Formula, Case, Functional, E_f (unrelaxed) [eV], Variation of the total magnetic moment [μ_B]
α-Ga4GeO8, "neutral vacant O site (Va_O), under O-rich conditions, 4i site with fractional coordinates 0.11, 0, 0.7", r2SCAN meta-GGA, 5.05, 0.0